## CF2Sc2 (space group P-3m1)
DFT-r2SCAN results
lowest zone-centre optic mode frequency (negative when imaginary): 183.5 cm^-1

## GeHfTi (space group I4/mmm)
DFT-HSE06 results
atomic volume: 17.6 Å³/atom

## MgO2Zn (space group P4/nmm), [100] axis strained by +3%, remaining dimensions unchanged
DFT-r2SCAN results
mean NN distance: 2.107 Å
shortest bond length from O to its first coordination sphere: 2.096 Å
distance from O to its farthest first-shell neighbor: 2.153 Å

## CuLa2LiO2Se2 (space group P-4m2)
DFT-HSE06 results
calculated direct band gap: 3.084 eV

## Hg2S3Se2Zn3 (space group R3m)
DFT-r2SCAN results
atomic volume: 23.2 Å³/atom

## MoSnTi2 (space group P4/mmm)
DFT-PBEsol results
incompressibility: 151 GPa

## CuGa3As2Te2 (space group P-4m2)
DFT-PBEsol results
incompressibility: 61 GPa

## 2H delafossite copper(I) aluminate, -2.4% biaxial strain parallel to (11-20)
r²SCAN+D3(BJ)-ATM results
ΔE vs. the undeformed cell: 19.18 meV per atom
mean in-plane stress σ_∥ (positive = tensile): -13.52 GPa

## InN2SZr4 (space group P-6m2)
DFT-r2SCAN results
bulk resistivity at room temperature: 33.3 μΩ cm

## Ga2In (space group R-3m)
DFT-r2SCAN results
ρ_0λ within the basal plane: 11.51 10⁻¹⁶ Ω m²
ρλ figure of merit for c-axis transport: 8.764 10⁻¹⁶ Ω m²

## Cu5Nb (space group Cmmm)
DFT-r2SCAN results
remark: without LO-TO splitting
highest optical phonon frequency at Γ: 251 cm^-1

## Ca2SnGeSe4 (space group P2/m), -1.5% biaxial strain in the (001) plane
DFT-PBEsol results
lowest zone-centre optic mode frequency (negative when imaginary): 48.80 cm^-1